formula	symmetry	case	method	median free path (heat carriers) [nm]	median speed (heat carriers) [km/s]	median lifetime (heat carriers) [ps]
Ca2MoN3	P-1, triclinic	at T = 600 K	r2SCAN	7.1	3.3	2.0
BaPdPtO6	P312, trigonal	at T = 600 K	r2SCAN	7.5	2.3	3.7